Calculated properties

Formula	Space group	System	Theory	Remark	Result
Al₃S₄	#12	lattice fixed to that of Sc₃S₄	PBEsol	-	DOS within ~0.2 eV of EF 0.216 states/eV per atom
Au₂Ga₂Sr	#129	-	BEEF-vdW	-	DOS within ~0.2 eV of EF 0.439 states/eV per atom
CrRu₃	#221	-	PBEsol	-	DOS within ~0.2 eV of EF 1.068 states/eV per atom; average vF 4.362 10⁵ m/s; Voigt–Reuss–Hill shear modulus 180.4 GPa; modulus of elasticity (Hill average) 456.6 GPa; C11 482.0 GPa; C12 246.2 GPa
SSe₅Sn₂V	#156	-	TM	-	DOS within ~0.2 eV of EF 0.379 states/eV per atom; spin polarisation in the vicinity of the Fermi level 77.61 %; largest atomic spin magnetic moment 1.426 μB
InNPb	#129	-	rev-vdW-DF2	-	DOS within ~0.2 eV of EF 0.377 states/eV per atom
BNi₂Pd	#63	under biaxial strain of -0.5% in the (001) plane	WC	-	DOS within ~0.2 eV of EF 0.634 states/eV per atom
Au₅BaZn	#119	-	vdW-DF-cx	-	DOS within ~0.2 eV of EF 0.374 states/eV per atom
As₂Cu₂GaHf₂Si	#115	-	HSE06	-	DOS within ~0.2 eV of EF 0.175 states/eV per atom
V2Se	P4/nmm	+2.4% uniaxial strain along [001], other dimensions held	TASK	-	DOS within ~0.2 eV of EF 0.715 states/eV per atom
α-Cr₂Ti	-	[111] axis strained uniaxially by +1.2%	r2SCAN	doubtful: the k-mesh, or the interpolation on it, may be too coarse	DOS within ~0.2 eV of EF 0.500 states/eV per atom
Fe₄RuTi₅	#123	-	LDA	-	DOS within ~0.2 eV of EF 0.371 states/eV per atom
MnCo2Zn3	Cmmm	+1% biaxial strain in the (001) plane	LDA	-	DOS within ~0.2 eV of EF 0.932 states/eV per atom; spin polarisation in the vicinity of the Fermi level -56.45 %; largest atomic spin magnetic moment 2.999 μB